Crystal	Symmetry	System	Theory	Remark	BEEF-vdW chlorine adsorption energy E_ads [eV]	BEEF-vdW adsorption energy of OH [eV]	BEEF-vdW adsorption energy of Cl relative to that of OH [eV]
Zn2Al	I4/mmm	(103) surface, slab: large	BEEF-vdW, on RPBE's structures	relaxed again to a volume 8% larger than its try's	-1.31	-1.03	-0.28